DFT-r2SCAN run on tetragonal Al3Zn2Mn8Nb3 in I4/mmm finished: energy by which FM order is favored over the best competing order = 105 meV per magnetic atom
r2SCAN+rVV10 run on RuReCl6 in P-31m finished: energy by which FM order is favored over the best competing order = -112.7 meV per magnetic atom
r2SCAN+U run on orthorhombic CrGaCdF5 in Pmmm finished: energy by which FM order is favored over the best competing order = -31 meV per magnetic atom
r2SCAN+U run on monoclinic CoMgO2 in C2/c finished: energy by which FM order is favored over the best competing order = -33 meV per magnetic atom